DFT results

At the PBEsol ΔSCF on r2SCAN+rVV10 geometries level, an O atom (bonded to C and Al; accepting an H bond from O) of intact adsorbed AlMe2(OiPr) on Si(100)-(2×1), with one OH and one H on each dimer, and every OH on the same side of the row (coverage 0.85 per nm²) (remark: its lab check passed, but had no case like this) shows a BE(O 1s) relative to E_vac of the surface prior to adsorption (single-line experimental calibration) of 535.46 eV.
At the PBEsol ΔSCF on r2SCAN+rVV10 geometries level, a surface O atom (bonded to Ga and In, and to Ga of the adsorbate; 0.1 Å below the adsorbate-free surface's top heavy atom) beside intact adsorbed GaMe3 on clean amorphous InGaZnO₄ surface (surface coverage 0.86 nm⁻²) (remark: its lab check passed, but had no case like this; one small patch, and a learned potential made the glass; at best metastable, as a reacted form is lower) shows a BE(O 1s) relative to E_vac of the surface prior to adsorption (single-line experimental calibration) of 536.33 eV and a ΔBE(O 1s) vs. the substrate peak of 0.24 eV.
According to r2SCAN ΔSCF on r2SCAN+rVV10 geometries, a surface O atom (bonded to Si, and to Al of the adsorbate; 0.4 Å below the adsorbate-free surface's top heavy atom) beside reacted Al(NMe2)3 (turned into C6H20AlN3 (with H2 from the slab, on O)) on OH-terminated amorphous SiO₂ (4.1 OH nm⁻²) (surface coverage 0.69 nm⁻²) (remark: its lab check passed, but had no case like this; one small patch, and a learned potential made the glass; the surface is metastable, as it has a lower form; other products may be lower) has a BE(O 1s) relative to E_vac of the surface prior to adsorption (single-line experimental calibration) of 537.30 eV, a ΔBE(O 1s) vs. the substrate peak of -0.91 eV, an O 1s initial-state shift vs. the substrate line of -0.80 eV and an O 1s XPS shift due to final-state effects, measured from the substrate's own peak of -0.11 eV.
At the HSE06 ΔSCF on r2SCAN+rVV10 geometries level, a surface O atom (bonded to 2 Hf, and to Hf of the adsorbate; level with the adsorbate-free surface's top heavy atom) beside the adsorbed product of the step HfCl4 → HfCl3* + Cl* on clean (1̄11)-oriented monoclinic HfO₂ surface (surface coverage 0.76 nm⁻²) (remark: its lab check passed, but had no case like this; the product may have lower forms) shows a BE(O 1s) relative to E_vac of the surface prior to adsorption (single-line experimental calibration) of 535.43 eV and a ΔBE(O 1s) vs. the substrate peak of -0.05 eV.
According to r2SCAN ΔSCF on r2SCAN+rVV10 geometries, an O atom (in C2H5O; bonded to C, and to W of the surface) of reacted Si(OEt)4 (split into C6H15O3Si (on W) and C2H5O (on W)) on bare W(110) (coverage 0.88 per nm²) (remark: its lab check passed, but had no case like this; other products may be lower) has an O 1s BE (vs. E_F, one-point calibration to experiment) of 531.04 eV.
At the PBEsol ΔSCF on r2SCAN+rVV10 geometries level, an O atom (bonded to C and Hf; one of 4 alike) of intact adsorbed Hf(OEt)4 on β-Si3N4(0001) with 6.0 NH2 and 6.0 NH per nm² (coverage 0.67 per nm²) (remark: its lab check passed, but had no case like this) shows a BE(O 1s) relative to E_vac of the surface prior to adsorption (single-line experimental calibration) of 535.28 eV.
According to PBEsol ΔSCF on r2SCAN+rVV10 geometries, an O atom (bonded to Ru) of intact adsorbed RuO4 on Ir(111), with a quarter layer of O in fcc hollows (2×2) (coverage 0.98 per nm²) (remark: its lab check passed, but had no case like this; a bond of the surface opens) has an O 1s BE (vs. E_F, one-point calibration to experiment) of 529.55 eV.
According to r2SCAN ΔSCF on r2SCAN+rVV10 geometries, an O atom (bonded to H and C, and to Zr of the surface; donating an H bond to O) of intact adsorbed iPrOH on hydroxylated (1̄11) surface of monoclinic ZrO₂ with 4.5 bridging OH groups per nm² (surface coverage 0.75 nm⁻²) (remark: its lab check passed, but had no case like this; a bond of the surface opens) has a BE(O 1s) relative to E_vac of the surface prior to adsorption (single-line experimental calibration) of 537.05 eV, a ΔBE(O 1s) vs. the substrate peak of 2.39 eV, an O 1s initial-state shift vs. the substrate line of 1.27 eV and an O 1s XPS shift due to final-state effects, measured from the substrate's own peak of 1.12 eV.
According to PBEsol ΔSCF on r2SCAN+rVV10 geometries, a surface O atom (bonded to 2 Ti, and to Si of the adsorbate; level with the adsorbate-free surface's top heavy atom) beside reacted SiMe3Cl (split into C3H9Si (on O) and Cl (on Ti)) on bare anatase-phase TiO₂ (101) substrate (surface coverage 0.86 nm⁻²) (remark: its lab check passed, but had no case like this; other products may be lower) has a BE(O 1s) relative to E_vac of the surface prior to adsorption (single-line experimental calibration) of 536.73 eV and a ΔBE(O 1s) vs. the substrate peak of 1.06 eV.
According to HSE06 ΔSCF on r2SCAN+rVV10 geometries, a surface O atom (bonded to Al, and to Hf of the adsorbate; 2.1 Å above the adsorbate-free surface's top heavy atom) beside the adsorbed product of the step HfCl3* → HfCl2* + Cl* (earlier: HfCl4 dissociates at its bond to Cl) on bare α-Al2O3(0001) (coverage 0.73 per nm²) (remark: its lab check passed, but had no case like this; the product may have lower forms) has a BE(O 1s) relative to E_vac of the surface prior to adsorption (single-line experimental calibration) of 535.57 eV and a ΔBE(O 1s) vs. the substrate peak of 0.34 eV.
According to r2SCAN ΔSCF, an O atom (bonded to 3 Hf at 2.04 to 2.24 Å; 4.7 Å into the monoclinic HfO2(001) from the electrode's outer plane) in a stack of monoclinic HfO₂(001) film with Ti₃AlC(001) top and bottom electrodes (remark: atoms' shifts narrowly missed their lab check; one small model of the interface; the stack's own moments are left out; the oxide's binding energies are probably too high) has an O 1s BE (vs. E_F, calibrated to one measured line) of 531.59 eV.
At the PBEsol ΔSCF on r2SCAN+rVV10 geometries level, an O atom (in C7H5O2Ru; bonded to C, and to Ru of the surface; one of 2 alike) of reacted RuCpEt(CO)2 (split into C7H5O2Ru (on Ru) and C2H5 (on Ru)) on O(2×2)/Ru(0001) surface with hcp-site O at 1/4 ML coverage (surface coverage 0.99 nm⁻²) (remark: its lab check passed, but had no case like this; other products may be lower) shows an O 1s BE (vs. E_F, one-point calibration to experiment) of 531.28 eV.